Calculated properties

ωB97X-D3(BJ) predicts that the product complex of the gas-phase ligand exchange Nb(CH3)3Cl2 + Al(CH3)3 → Nb(CH3)4Cl + Al(CH3)2Cl (singlet) has a Nb–Cl distance (bond broken in the reaction) of 2.61 Å, a Mayer bond order for the niobium–chlorine bond that undergoes cleavage in the reaction of 0.56, an Al–C distance (bond broken in the reaction) of 3.85 Å, a Mayer bond order for the aluminum–carbon bond that undergoes cleavage in the reaction of 0.00, a r(Nb–C) for the bond made in the reaction of 2.14 Å and a Mayer bond order of the new Nb–C bond made by the reaction of 1.15.

ωB97X-D3(BJ) predicts that an intermediate complex in the ligand exchange NbCl5 + BH3 → NbHCl4 + BH2Cl in the gas phase (S = 0, new bonds formed and old bonds not yet broken) has a Nb–Cl distance (bond broken in the reaction) of 2.48 Å, a Mayer bond order for the niobium–chlorine bond that undergoes cleavage in the reaction of 0.62, a B–H distance (bond broken in the reaction) of 1.29 Å, a Mayer bond order for the boron–hydrogen bond that undergoes cleavage in the reaction of 0.55, a r(Nb–H) for the bond made in the reaction of 1.94 Å and a Mayer bond order of the new Nb–H bond made by the reaction of 0.39.

ωB97X-D3(BJ) gives the activated complex through which NbCl5 and Si2H6 exchange ligands in the gas phase to form NbHCl4 and SiH3SiH2Cl (on the S = 0 spin surface) a breaking Nb–Cl bond length of 2.58 Å, an order of the breaking niobium-chlorine bond from Mayer analysis of 0.55, a breaking Si–H bond length of 1.75 Å, an order of the breaking silicon-hydrogen bond from Mayer analysis of 0.31, a d(Nb–H) of the forming bond of 1.78 Å and a Mayer bond order (MBO) of the Nb–H bond being formed of 0.59.

ωB97X-D3(BJ) predicts that the gas-phase reaction NbI5 + HCl → NbClI4 + HI has a Nb–Cl internuclear separation for the new bond in the first-listed product of 2.30 Å, a Mayer bond order of the new Nb-Cl bond in the first product of 1.17, a Hirshfeld partial charge on the Nb atom of the first product of 0.51 e, an interatomic distance R(H-I) of the newly created bond in the second product of 1.61 Å and a Mayer bond index for the H-I bond formed in the second product of 0.99.